1. monoclinic ScY2AlO6 in C2/m: PBEsol mean atomic volume 11.2 Å³ per atom
2. trigonal ordered Sc0.25Al0.75N in P3m1, (0001) biaxial strain, ε = -2%: r2SCAN length of lattice vector a 3.131 Å, lattice parameter c 10.43 Å, volumetric mass density 3.413 g/cm3, average nearest-neighbor distance 1.906 Å, minimum distance from N to its nearest neighbors 1.880 Å, longest N bond length in the first coordination shell 2.157 Å
3. tetragonal K2CaMgAs2 in P-4m2: PBEsol (remark: doubtful) reciprocal of the direction-averaged inverse hole effective mass 2.121 m0
4. Hf2IrNi3 in R-3m: PET-OMat-S (machine-learned potential) elastic stiffness constant C44 84.02 GPa, Poisson's ratio (Hill) 0.320, aggregate compressional wave velocity VP 4.732 km/s, transverse acoustic velocity vT in polycrystalline form 2.434 km/s, Debye temperature from elastic constants 332.8 K
5. monoclinic Ge2BiGaTe5 in Cm: r2SCAN reciprocal of the direction-averaged inverse hole effective mass 0.145 m0
6. trigonal ordered Cd0.875Hg0.125S in P3m1: r2SCAN E_f -0.75 eV atom⁻¹
7. hexagonal AgAlO2 in P63/mmc, (0001) biaxial strain, ε = +1%: r2SCAN lattice strain Δd/d0 of the (0001) planes -0.266 %
8. Mg2Cd2HgTe5 in R3m, -1.2% biaxial strain in the (0001) plane: PBEsol lowest zone-centre optic mode frequency (negative when imaginary) 17.36 1/cm
9. tetragonal Ta2Ni4Al3Ge3 in I4/mmm: r2SCAN length of lattice vector a 4.025 Å, lattice parameter c 19.82 Å, volumetric mass density 9.261 g/cm3, average nearest-neighbor distance 2.545 Å
10. MgPb3S2Se2 in R-3m: r2SCAN theoretical band gap 0.50 eV
11. orthorhombic CaZn3O4 in Amm2: PBEsol (remark: doubtful) mean clamped-ion dielectric constant 4.475, long-wavelength index of refraction (isotropic average) 2.115
12. PtAgCu3 in Cm: PET-OMat-S (machine-learned potential) mean atomic volume 13.9 Å³ per atom
13. L10 PtMn, (110) biaxial strain, ε = +2.25%: PBEsol+SOC total magnetic moment per atom 0.00 μB/atom
14. monoclinic InGaNSb in P21/m: HSE06 (remark: doubtful: it includes the strain energy of another functional's geometry) E_f 0.12 eV atom⁻¹
15. monoclinic KNaLi2Be4Sb4 in C2/m: PBEsol mean atomic volume 20.5 Å³ per atom
16. rhombohedral ordered Hg0.4Zn0.6Se in R3m: TM (remark: doubtful: it includes the strain energy of another functional's geometry) E_f -0.38 eV atom⁻¹
17. orthorhombic Al2CoRh3Ni2 in Fmmm: r2SCAN (remark: doubtful) bulk modulus K 209 GPa
18. tetragonal Ti3Si in I4/mmm: HSE06 (remark: without LO-TO splitting) highest optical phonon frequency at Γ 341 1/cm
19. wurtzite CdSe in P63mc, (10-10) biaxial strain, ε = -1%: bond-order (force field) strain energy 1.409 meV per atom, direction-averaged in-plane stress σip (positive for tension) -0.888 GPa
20. monoclinic Al5InSbAs5 in Cm: PBEsol bulk modulus K 60 GPa
21. Hf2ZrTiN4 in P4mm: rVV10 electronic density of states near the Fermi level (within about 0.2 eV) 0.360 states/eV per atom
22. NaLiTe in F-43m: r2SCAN reciprocal of the direction-averaged inverse hole effective mass 0.637 m0
23. ScAl2N3 in I-4m2: mBJ me* 0.59 m0
24. Hf3Sn in Pm-3n: r2SCAN electronic density of states near the Fermi level (within about 0.4 eV) 1.052 states/eV per atom